gallium zinc oxide (amorphous, 2 Ga per 1 Zn), Ga atom (bonded to 4 O at 1.84 to 1.89 Å), pristine structure from quench run 6 / LAK on r²SCAN geometries (remark: such values missed their lab check; a learned potential made the glass) / ⁷¹Ga quadrupole coupling C_Q (eQV_zz/h): -14.9 MHz
a-In–Ga–Zn–O with cation ratio In:Ga:Zn = 1:4:1, Ga atom (bonded to 4 O; 2.58 Å from the defect) at an O vacancy holding two H (charge +2; as one H on metal and a hydroxyl; the missing O was bonded to 1 In, 1 Ga and 1 Zn; nearest metals Ga at 2.1 Å, Zn at 2.2 Å, In at 2.7 Å, Ga at 2.8 Å and Zn at 3.1 Å) / r²SCAN (remark: such values missed their lab check; a learned potential made the glass) / ⁷¹Ga quadrupole coupling C_Q (eQV_zz/h): 22.1 MHz / η (EFG): 0.86
gallium zinc oxide (amorphous, 1 Ga per 2 Zn), Ga atom (bonded to 4 O; 3.99 Å from the defect) at interstitial H (charge +1; as a hydroxyl; nearest metals Zn at 2.2 Å, Ga at 2.5 Å, Zn at 2.5 Å, Zn at 2.9 Å and Ga at 3.0 Å) / HSE06 on r²SCAN geometries (remark: such values missed their lab check; a learned potential made the glass) / ⁷¹Ga quadrupole coupling C_Q (eQV_zz/h): -13.5 MHz
amorphous Ga2O3, Ga atom (bonded to 4 O; 3.46 Å from the defect) at an O vacancy with one H 3.0 Å away (charge -1; as H on metal; the missing O was bonded to 3 Ga; the metals nearest to the vacant site are Ga at 1.5 Å, Ga at 1.8 Å, Ga at 2.3 Å, Ga at 3.2 Å and Ga at 3.5 Å) / LAK on r²SCAN geometries (remark: such values missed their lab check; a learned potential made the glass; metals trap two of the electrons) / ⁷¹Ga quadrupole coupling C_Q (eQV_zz/h): 19.7 MHz
indium gallium oxide (amorphous, 1 In per 1 Ga), Ga atom (bonded to 4 O; 3.70 Å from the defect) at interstitial H (charge -1; as a hydroxyl; nearest metals Ga at 2.4 Å, In at 2.5 Å, In at 2.6 Å, Ga at 3.1 Å and In at 3.2 Å) / LAK on r²SCAN geometries (remark: such values missed their lab check; a learned potential made the glass; metals trap two of the electrons, and in HSE06 such forms are almost never as stable as charge +1; includes a lasting rearrangement of the glass) / ⁷¹Ga quadrupole coupling C_Q (eQV_zz/h): 16.2 MHz
a-In–Ga–Zn–O with cation ratio In:Ga:Zn = 1:2:1, Ga atom (bonded to 4 O at 1.82 to 1.91 Å), pristine structure from quench run 5 / r²SCAN with semicore states (remark: such values missed their lab check; a learned potential made the glass) / ⁷¹Ga quadrupole coupling C_Q (eQV_zz/h): 13.1 MHz
indium gallium oxide (amorphous, 1 In per 2 Ga), Ga atom (bonded to 5 O at 1.88 to 2.04 Å), pristine structure from quench run 8 / LAK on r²SCAN geometries (remark: such values missed their lab check; a learned potential made the glass) / ⁷¹Ga quadrupole coupling C_Q (eQV_zz/h): -26.5 MHz
indium gallium oxide (amorphous, 1 In per 5 Ga), Ga atom (bonded to 5 O; to 4 O without the defect; 3.68 Å from the defect) at an O vacancy holding one H (charge +1; as H on metal; the missing O was bonded to 3 Ga; nearest metals Ga at 1.8 Å, Ga at 2.0 Å, Ga at 2.1 Å, Ga at 3.1 Å and Ga at 3.6 Å) / HSE06 on r²SCAN geometries (remark: such values missed their lab check; a learned potential made the glass) / ⁷¹Ga quadrupole coupling C_Q (eQV_zz/h): 29.6 MHz
amorphous Ga-Zn oxide (Ga:Zn = 1:1), Ga atom (bonded to 4 O at 1.83 to 1.89 Å), defect-free, quenched sample 5 / r²SCAN with semicore states (remark: such values missed their lab check; a learned potential made the glass) / ⁷¹Ga quadrupole coupling C_Q (eQV_zz/h): 24.6 MHz
gallium zinc oxide (amorphous, 5 Ga per 1 Zn), Ga atom (bonded to 5 O; to 6 O without the defect; 3.43 Å from the defect) at interstitial H (charge +1; as a hydroxyl; nearest metals Ga at 2.3 Å, Ga at 2.4 Å, Ga at 2.7 Å, Ga at 2.9 Å and Ga at 3.0 Å) / r²SCAN (remark: such values missed their lab check; a learned potential made the glass) / ⁷¹Ga quadrupole coupling C_Q (eQV_zz/h): 17.2 MHz / η (EFG): 0.45
amorphous In-Ga-Zn oxide (In:Ga:Zn = 2:3:1), Ga atom (bonded to 4 O at 1.79 to 1.90 Å), defect-free, quenched sample 8 / LAK on r²SCAN geometries (remark: such values missed their lab check; a learned potential made the glass) / ⁷¹Ga quadrupole coupling C_Q (eQV_zz/h): -19.7 MHz
a-In–Ga–Zn–O with cation ratio In:Ga:Zn = 2:1:3, Ga atom (bonded to 4 O; 2.69 Å from the defect) at interstitial H (charge -1; as a hydroxyl; nearest metals Zn at 2.3 Å, Zn at 2.4 Å, Ga at 2.7 Å, Zn at 2.9 Å and Ga at 3.0 Å) / r²SCAN (remark: such values missed their lab check; a learned potential made the glass; it may ionize in a larger cell; metals trap two of the electrons, and in HSE06 such forms are almost never as stable as charge +1) / ⁷¹Ga quadrupole coupling C_Q (eQV_zz/h): 18.3 MHz / η (EFG): 0.46